r2SCAN gives tetragonal MgK2Sb in No. 129 a net moment of 0.00 μB/atom.
r2SCAN predicts that MgAlSiP3 in C2221 has a density of 2.30 g/cm³, an energy above competing phases of 19 meV/atom and a cohesive energy of 3.93 eV/atom.
G0W0 with spin-orbit coupling gives BaI2 in Fm-3m a calculated band gap of 5.68 eV.
r2SCAN predicts that orthorhombic ordered Sn0.5Ge0.5O2 in No. 65 has a volume of 10.7 Å³/atom.
r2SCAN+rVV10 predicts that Li3Y4MgSn4Bi4 in P-4m2 has a net moment of 0.00 μB/atom.
HSE06 predicts that trigonal BiDy2PrCs4SeS7 in No. 156 (remark: 4f levels left out) has a calculated least direct gap of 2.57 eV.
r2SCAN gives rhombohedral Pd5BH4 in No. 166 a shear modulus of 25 GPa and a Young's modulus of 72 GPa.
Boltzmann equation in r2SCAN gives triclinic BaSiO3 in No. 2 (temperature: 300) a mean lattice thermal conductivity in r2SCAN at 300 K of 1.15 W/(m K), a lattice thermal conductivity in its worst direction at 300 K by the Boltzmann equation in r2SCAN of 0.90 W/(m K), a ratio of the best direction's lattice thermal conductivity to the worst's at 300 K by the Boltzmann equation in r2SCAN of 1.65, a mean width of the phonons, as a share of their frequency, at 300 K by the Boltzmann equation in r2SCAN of 2.87 % and a share of the lattice thermal conductivity that is tunnelling between modes at 300 K by the Boltzmann equation in r2SCAN of 22.91 %.
r2SCAN+rVV10 predicts that Sm12Ni27Sb20 in Pmm2 has a highest plasma frequency of 3.59 eV and a ratio of the highest to the middle plasma frequency of 1.6.
r2SCAN predicts that K4Ca3LaMn8Sn4Sb4 in P4mm has a density of 4.57 g/cm³, an energy above competing phases of 37 meV/atom, a cohesive energy of 3.15 eV/atom and a states at Fermi level of 0.28 per eV per atom.
r2SCAN gives tetragonal Cr2Zr in No. 141 a net moment of 0.00 μB/atom.
r2SCAN predicts that a (112)-oriented orthorhombic AgBa2F8 surface in No. 71 has an ionization energy of 7.60 eV.
r2SCAN predicts that monoclinic VGaO4 in No. 13 (remark: without LO-TO splitting) has a top optical phonon of 1005 cm-1.
r2SCAN gives Pb4MgS5 in I4/m a volume of 25.1 Å³/atom.
r2SCAN gives β-MnO2 in No. 136 a density of 5.25 g/cm³, an energy above competing phases of -98 meV/atom and a cohesive energy of 4.98 eV/atom. Measurements on it find a density of 5 g/cm³ (pyrolusite) and a cohesive energy of 4.4716 eV per atom (tetragonal, 0 K).
r2SCAN gives orthorhombic HfGeS3 in No. 62 an energy of formation of -1.20 eV/atom.